Calculated properties

When an H atom (neighbours In at 1.87 Å (which has 4 O), In at 2.03 Å (5 O); nearest O at 2.46 and 2.52 Å) at interstitial H (charge -1; as H on metal; nearest metals In at 1.9 Å, In at 2.0 Å, Ga at 2.7 Å, In at 3.2 Å and In at 3.2 Å) in amorphous In-Ga-O with In:Ga = 3:1 is calculated with HSE06 on r2SCAN geometries (remark: such values missed their lab check, which had only other elements; a learned potential made the glass; usually not the lowest form at this charge; includes a lasting rearrangement of the glass), the quadrupole coupling C_Q of ²H is 0.041 MHz and the field-gradient asymmetry η is 0.51.
We ran GGA-PBEsol on the band of the antisymmetric Al-O stretch of OH bonded to Al (one mode per cell) at the reacting site before the step Al-O-H* + HfCl4 → Al-O-HfCl3* + HCl (earlier: AlMe3 monomer binds at O-H and loses Me as CH4, then H2O replaces the grafted group's Me with OH, releasing CH4 (twice)) on α-cristobalite SiO2(101) with 4.9 single silanols per nm² (1.6 nm² cell) (remark: such values missed their lab check in r2SCAN+rVV10) and found that its harmonic wavenumber is 853 cm-1.
We ran TASK on a Si vacancy near the interface of HfO2/SiO2 on Si (001) (d = 3.0 Å into Si, interface 1: upper Si(001)/SiO2) (remark: one site in one model; one charge is only metastable; a nearby site is lower; a lower state of another sort isn't counted; the same calculation in HSE06 missed its lab check) and found that its transition level above valence band of Si (+1/0) is -0.15 eV.
When t-Hf0.5Zr0.5O2:Na (P42/nmc) with 6.25% Na on the cation sublattice and 4.69% charge-compensating V_O on the O sublattice (stress-free, Hf15Zr15Na2O61 SQS supercell, one configuration) is calculated with r²SCAN (remark: the same calculation in r2SCAN+rVV10 missed its lab check; the tetragonal cell is distorted, and is tetragonal only on average; linear only in small fields; the atoms moved further after the cell was relaxed, which leaves some stress), the mean static permittivity (at fixed strain) is 26.8, the lowest principal static permittivity (at fixed strain) is 23.7, the middle principal static permittivity (at fixed strain) is 27.5 and the highest principal static permittivity (at fixed strain) is 29.2.
We ran harmonic transition-state theory on RPBE//rev-vdW-DF2 on the elementary step CH4* → CH3* + H* at the Si/Ti-terminated (0001) surface of Ti5Si3 (remark: the program warned about an electronic state; the reactant is unbound in this method, so this means little) and found that its log10 of the forward rate constant in s⁻¹ (200 °C) is 3.9, its log10 of the forward rate constant in s⁻¹ (300 °C) is 5.2 and its log10 of the forward rate constant in s⁻¹ (400 °C) is 6.1.
When an O atom (bonded to 4 Zn at 1.94 to 2.00 Å) in amorphous In-Zn oxide (In:Zn = 1:5) (defect-free, quenched sample 6) is calculated with LAK on r2SCAN geometries (remark: such values missed their lab check; a learned potential made the glass), the quadrupole coupling C_Q of ¹⁷O is 1.42 MHz.
When the etch step (*AsH)(*Br)2GaBr → the surface without it + GaBr3(g) (GaBr3 leaving; once the site has reacted with 3 HBr) on adsorbate-free GaAs(110) (in-plane cell area of 1.35 nm²) is calculated with HSE06-D3(BJ)//r2SCAN+rVV10 (remark: not checked against measurements; no saddle was found), the activation barrier is 1.72 eV.
When the reaction SbH3(g) → SbH2* + H* (dissociative adsorption; SbH2 goes to the Ge adatom and H to the Ge rest atom) at an adatom and the nearest rest atom (bare Ge and bare Ge) on clean Ge(111)-2×2 with adatoms (1.66 nm² cell) is calculated with r2SCAN+rVV10, the length of the new Sb-Ge bond in the product is 2.67 Å and the length of the new H-Ge bond in the product is 1.54 Å.
When PtAl2 (Fm-3m) (fluorite-type structure, in compression along [110], other stresses relaxed) is calculated with r²SCAN (remark: past the first instability in r2SCAN), the transverse strain (along [001], at 6% compressive strain) is 3.7 %, the transverse strain (along [001], at 7% compressive strain) is 4.4 %, the transverse strain (along [001], at 7.5% compressive strain) is 4.8 % and the transverse strain (along [001], at 8% compressive strain) is 5.2 %.
We ran PBE0-D3(BJ) on r2SCAN+rVV10 geometries on the reaction Si-O + HF → Si-F + H-O of one molecule with one Si-O bond in Y2Si2O7 glass (one site chosen for a low-lying TS, bond length 1.64 Å, attacked Si neighbors: 4 O, leaving O neighbors: 1 Si + 2 Y, angles to the bond: 106°, 147°) (remark: the same calculation in r2SCAN+rVV10 missed its lab check on reaction energies; a learned potential made the glass; other bonds change too; the search is unsure in glasses with a metal; the molecule splits at another bond first) and found that its reaction energy (from the free gas and the empty glass, negative if favourable) is -0.36 eV.
We ran r2SCAN+rVV10 on Ti-substituted Pca2₁ HfO2, 6.25% of cation sites (biaxially strained (-2%) (111) film, single Hf30Ti2O64 SQS, coherent polarization reversal, O-crossing path through Pbcm (cation planes traversed)) and found that its mean travel of the anions relative to the cations is 0.652 Å and its effective charge of an anion over its travel is -2.03 e.
When subsurface P_i below the stepped Ir(211) surface (1.4 × 10¹⁴ P atoms/cm², most stable position in the 2.15–4.3 Å depth range) is calculated with rev-vdW-DF2 (remark: metastable, as a structure with a displaced host atom lies over 1 eV lower), the vibrational frequency of P in the fixed host (lowest of three modes) is 450 cm⁻¹, the vibrational frequency of P in the fixed host (middle of three modes) is 487 cm⁻¹ and the vibrational frequency of P in the fixed host (highest of three modes) is 509 cm⁻¹.